DFT results

formula, space group, case, functional, result
hexagonal Al3AuPd2Hf3, "P-62m, no. 189", 197Au nuclear gamma resonance (NGR) spectrum, r2SCAN meta-GGA, Au Mössbauer ΔEQ -1.07 mm/s; electric field gradient Vzz at Au -10.1 ×10²¹ V/m²; (Vxx − Vyy)/Vzz at the Au site 0.00
orthorhombic AuGd2Ge, "Amm2, no. 38", 197Au nuclear gamma resonance (NGR) spectrum, r2SCAN meta-GGA, Au Mössbauer ΔEQ 2.31 mm/s; electric field gradient Vzz at Au 20.4 ×10²¹ V/m²; (Vxx − Vyy)/Vzz at the Au site 0.66
hexagonal In6Au3Ba2, "P-62m, no. 189", 197Au nuclear gamma resonance (NGR) spectrum, r2SCAN meta-GGA, Au Mössbauer ΔEQ -0.96 mm/s; electric field gradient Vzz at Au -8.06 ×10²¹ V/m²; (Vxx − Vyy)/Vzz at the Au site 0.89
tetragonal Sn4AuRh3Sr2, "P-4m2, no. 115", 197Au nuclear gamma resonance (NGR) spectrum, r2SCAN meta-GGA, Au Mössbauer ΔEQ 1.39 mm/s; electric field gradient Vzz at Au 13.1 ×10²¹ V/m²; (Vxx − Vyy)/Vzz at the Au site 0.00
orthorhombic ScAuSrTe3, "Pnma, no. 62", 197Au nuclear gamma resonance (NGR) spectrum, r²SCAN+rVV10, Au Mössbauer ΔEQ -0.63 mm/s; electric field gradient Vzz at Au -5.92 ×10²¹ V/m²; (Vxx − Vyy)/Vzz at the Au site 0.00
orthorhombic Zn4IrNi3, "Pmmm, no. 47", 193Ir nuclear gamma resonance (NGR) spectrum, r2SCAN meta-GGA, Ir Mössbauer ΔEQ -0.16 mm/s; electric field gradient Vzz at Ir -0.95 ×10²¹ V/m²; (Vxx − Vyy)/Vzz at the Ir site 0.66
hexagonal AuSrSb, "P-6m2, no. 187", 197Au nuclear gamma resonance (NGR) spectrum, r²SCAN+rVV10, Au Mössbauer ΔEQ 4.09 mm/s; electric field gradient Vzz at Au 38.6 ×10²¹ V/m²; (Vxx − Vyy)/Vzz at the Au site 0.00
tetragonal BiGaIr2Nb2, "I-42d, no. 122", 193Ir nuclear gamma resonance (NGR) spectrum, r2SCAN meta-GGA, Ir Mössbauer ΔEQ -2.85 mm/s; electric field gradient Vzz at Ir -16.9 ×10²¹ V/m²; (Vxx − Vyy)/Vzz at the Ir site 0.77
Cu2AgAu2Ga2, C2/m, 197Au Mössbauer spectrum, r2SCAN meta-GGA, Au Mössbauer ΔEQ 0.98 mm/s; electric field gradient Vzz at Au 8.22 ×10²¹ V/m²; (Vxx − Vyy)/Vzz at the Au site 0.90
tetragonal Tl3AuLi4, "P4/mmm, no. 123", 197Au nuclear gamma resonance (NGR) spectrum, r2SCAN meta-GGA, Au Mössbauer ΔEQ -0.63 mm/s; electric field gradient Vzz at Au -5.95 ×10²¹ V/m²; (Vxx − Vyy)/Vzz at the Au site 0.00
Sr4IrZn3, Pmm2, 193Ir Mössbauer spectrum, r2SCAN meta-GGA, Ir Mössbauer ΔEQ 2.15 mm/s; electric field gradient Vzz at Ir 12.6 ×10²¹ V/m²; (Vxx − Vyy)/Vzz at the Ir site 0.81
tetragonal Ir2NbTaSr, "I-4m2, no. 119", 193Ir nuclear gamma resonance (NGR) spectrum, r2SCAN meta-GGA, Ir Mössbauer ΔEQ -4.28 mm/s; electric field gradient Vzz at Ir -27.7 ×10²¹ V/m²; (Vxx − Vyy)/Vzz at the Ir site 0.04
hexagonal Ga6Au2LaBa3, "P6/mmm, no. 191", 197Au nuclear gamma resonance (NGR) spectrum, r2SCAN meta-GGA, Au Mössbauer ΔEQ 4.99 mm/s; electric field gradient Vzz at Au 47.1 ×10²¹ V/m²; (Vxx − Vyy)/Vzz at the Au site 0.00
monoclinic SnAuPd3, "C2/c, no. 15", 197Au nuclear gamma resonance (NGR) spectrum, r2SCAN meta-GGA, Au Mössbauer ΔEQ 0.93 mm/s; electric field gradient Vzz at Au 7.86 ×10²¹ V/m²; (Vxx − Vyy)/Vzz at the Au site 0.84
Ca8Ir2Au, Cm, 193Ir Mössbauer spectrum, r2SCAN meta-GGA, Ir Mössbauer ΔEQ -1.62 mm/s; electric field gradient Vzz at Ir -10.5 ×10²¹ V/m²; (Vxx − Vyy)/Vzz at the Ir site 0.12
CaHfTaIr2, I-4m2, 193Ir Mössbauer spectrum, r2SCAN meta-GGA, Ir Mössbauer ΔEQ -3.79 mm/s; electric field gradient Vzz at Ir -24.2 ×10²¹ V/m²; (Vxx − Vyy)/Vzz at the Ir site 0.31
rhombohedral InAuPdLa, "R3m, no. 160", 197Au nuclear gamma resonance (NGR) spectrum, r2SCAN meta-GGA, Au Mössbauer ΔEQ 1.31 mm/s; electric field gradient Vzz at Au 12.4 ×10²¹ V/m²; (Vxx − Vyy)/Vzz at the Au site 0.00
cubic Sn4Ir4La3, "I-43m, no. 217", 193Ir nuclear gamma resonance (NGR) spectrum, r2SCAN meta-GGA, Ir Mössbauer ΔEQ -0.60 mm/s; electric field gradient Vzz at Ir -3.88 ×10²¹ V/m²; (Vxx − Vyy)/Vzz at the Ir site 0.00
tetragonal In2AuZr3, "P4/mmm, no. 123", 197Au nuclear gamma resonance (NGR) spectrum, r2SCAN meta-GGA, Au Mössbauer ΔEQ -1.92 mm/s; electric field gradient Vzz at Au -18.1 ×10²¹ V/m²; (Vxx − Vyy)/Vzz at the Au site 0.00
La4AuGaO, Cmcm, 197Au Mössbauer spectrum, r2SCAN meta-GGA, Au Mössbauer ΔEQ 5.01 mm/s; electric field gradient Vzz at Au 47.2 ×10²¹ V/m²; (Vxx − Vyy)/Vzz at the Au site 0.02
orthorhombic AuAg2RbSe2, "Pnnm, no. 58", 197Au nuclear gamma resonance (NGR) spectrum, r²SCAN+rVV10, Au Mössbauer ΔEQ -3.54 mm/s; electric field gradient Vzz at Au -33.0 ×10²¹ V/m²; (Vxx − Vyy)/Vzz at the Au site 0.25
monoclinic IrNi2, "C2/m, no. 12", 193Ir nuclear gamma resonance (NGR) spectrum, r2SCAN meta-GGA, Ir Mössbauer ΔEQ -0.83 mm/s; electric field gradient Vzz at Ir -5.03 ×10²¹ V/m²; (Vxx − Vyy)/Vzz at the Ir site 0.69
ScIrGe, Pnma, 193Ir Mössbauer spectrum, r2SCAN meta-GGA, Ir Mössbauer ΔEQ -2.31 mm/s; electric field gradient Vzz at Ir -14.0 ×10²¹ V/m²; (Vxx − Vyy)/Vzz at the Ir site 0.66
Na3AuTe2, R-3c, 197Au Mössbauer spectrum, r²SCAN+rVV10, Au Mössbauer ΔEQ -5.37 mm/s; electric field gradient Vzz at Au -50.6 ×10²¹ V/m²; (Vxx − Vyy)/Vzz at the Au site 0.00
trigonal Ir2CaBa3O9, "P-3m1, no. 164", 193Ir nuclear gamma resonance (NGR) spectrum, r2SCAN meta-GGA, Ir Mössbauer ΔEQ -0.51 mm/s; electric field gradient Vzz at Ir -3.33 ×10²¹ V/m²; (Vxx − Vyy)/Vzz at the Ir site 0.00
tetragonal AuMgLaGe2, "I-4m2, no. 119", 197Au nuclear gamma resonance (NGR) spectrum, r2SCAN meta-GGA, Au Mössbauer ΔEQ -0.39 mm/s; electric field gradient Vzz at Au -3.68 ×10²¹ V/m²; (Vxx − Vyy)/Vzz at the Au site 0.00
tetragonal Ir2NbTa, "P4/mmm, no. 123", 193Ir nuclear gamma resonance (NGR) spectrum, r2SCAN meta-GGA, Ir Mössbauer ΔEQ 0.63 mm/s; electric field gradient Vzz at Ir 4.07 ×10²¹ V/m²; (Vxx − Vyy)/Vzz at the Ir site 0.12
orthorhombic Sn2Al2PtIrY3, "Amm2, no. 38", 193Ir nuclear gamma resonance (NGR) spectrum, r2SCAN meta-GGA, Ir Mössbauer ΔEQ 3.57 mm/s; electric field gradient Vzz at Ir 22.5 ×10²¹ V/m²; (Vxx − Vyy)/Vzz at the Ir site 0.42
tetragonal Ga4AuNi, "P4/mmm, no. 123", 197Au nuclear gamma resonance (NGR) spectrum, r2SCAN meta-GGA, Au Mössbauer ΔEQ -1.43 mm/s; electric field gradient Vzz at Au -13.5 ×10²¹ V/m²; (Vxx − Vyy)/Vzz at the Au site 0.00
CaAu2GeSe4, I222, 197Au Mössbauer spectrum, r²SCAN+rVV10, Au Mössbauer ΔEQ -4.53 mm/s; electric field gradient Vzz at Au -42.7 ×10²¹ V/m²; (Vxx − Vyy)/Vzz at the Au site 0.04
Sc2Cu3Au, P4mm, 197Au Mössbauer spectrum, r2SCAN meta-GGA, Au Mössbauer ΔEQ -1.84 mm/s; electric field gradient Vzz at Au -17.4 ×10²¹ V/m²; (Vxx − Vyy)/Vzz at the Au site 0.00
orthorhombic SnAgAu2, "Pmmn, no. 59", 197Au nuclear gamma resonance (NGR) spectrum, r2SCAN meta-GGA, Au Mössbauer ΔEQ -0.76 mm/s; electric field gradient Vzz at Au -7.02 ×10²¹ V/m²; (Vxx − Vyy)/Vzz at the Au site 0.39